(ClO₂F)(ClO₃F) (space group No. 19) by r2SCAN+rVV10 -> K0 10 GPa
CaNdCo₂ (space group No. 160) by DFT (r2SCAN) -> K0 39 GPa
WCr₃Pt₄ (space group No. 12) by DFT (r2SCAN) -> K0 196 GPa
AgNiFe₉F₃₀ (space group No. 2) by r2SCAN+U -> K0 30 GPa
Cs₄GeO₃(NH₂)₂ (space group No. 14) by DFT (r2SCAN) -> K0 20 GPa
S6O18 (space group R-3) by r2SCAN+D4 -> K0 14 GPa
Mg₂MnAl₂ (space group No. 139) by DFT (r2SCAN) -> K0 64 GPa
Ti₃BiN (space group No. 221) by DFT (r2SCAN) -> K0 139 GPa